Calculated properties

tetragonal PdTiZr [I4mm, no. 107]
functional: DFT (r2SCAN)
lattice parameter a: 3.197 Å
lattice constant c: 10.58 Å